DFT results

Sn3Ge3Si (#1), neutral germanium vacancy (site 1 of 6), 42-atom cell by PBEsol -> density of states within about 0.4 eV of the Fermi level 0.209 states/eV per atom
Pt3Ni4 (Immm) by r2SCAN -> net moment 0.65 μB/atom
Ca2RuNiGe2 (#115), substitutional iron impurity at the ruthenium site, 1 in 4 by AM05 -> density of states within about 0.4 eV of the Fermi level 0.677 states/eV per atom, spin polarisation near the Fermi level 2.05 %, net spin moment of the cell 1.931 μB, largest spin moment on one atom 1.859 μB
BaPtAs2O8 (#12), substitutional tin impurity at the arsenic site, 1 in 6 by HSE06 -> lattice constant a 8.247 Å, lattice constant b 5.453 Å, lattice constant c 7.976 Å, mean distance from the doped site to its 4 nearest neighbours 1.946 Å, change in volume per atom 1.797 %
SrCaGe (P4/nmm), Y substituting for Ca, 1 in 8 by HSE06 (remark: doubtful: it includes the strain energy of another functional's geometry) -> substitution energy 0.01 eV
RbKPt2O4 (#38), (0 1 0) surface plane, 4.7 Å film by r2SCAN -> surface energy 0.18 J/m2
Zn5S4Te (I-4), (100) surface, 4.3 Å film by PBEsol+D3 -> calculated band gap 2.13 eV
BaCa4Mg (#123), substitutional silver impurity at the magnesium site, 1 in 4 by r2SCAN -> density of states within about 0.4 eV of the Fermi level 1.126 states/eV per atom
SrCaPd4Sn2 (#187), substitutional barium impurity at the calcium site, 1 in 4 by PET-OMAD-S (machine-learned potential) -> substitution energy 0.66 eV
LaNiCu2 (#2) by AM05 -> density of states within about 0.2 eV of the Fermi level 0.577 states/eV per atom
Ag5Se2S (#44) by PBEsol -> volume 20.7 Å³/atom
Cu2MoO5 (#12) by vdW-DF-C09 -> density of states within about 0.4 eV of the Fermi level 0.421 states/eV per atom, spin polarisation near the Fermi level -6.33 %, largest spin moment on one atom 0.367 μB